Calculated properties

zinc-blende gallium(III) arsenide (space group No. 216), Te(As)-Be(Ga), q = 0, C3v | PBEsol at r²SCAN's lattice | mean bond length d_Be–As from the defect Be to its 3 nearest As atoms (64-atom host supercell, 1×1×1 k-mesh) 2.257 Å